First-principles data

formula; symmetry; method; interband ε2 (0.5 eV); interband ε2 (0.75 eV); interband ε2 (1 eV); interband ε2 (1.25 eV); interband ε2 (1.5 eV); interband ε2 (2 eV)
NiIn6; P4/mmm, tetragonal; DFT (r2SCAN); 176; 99; 53; 34; 25; 22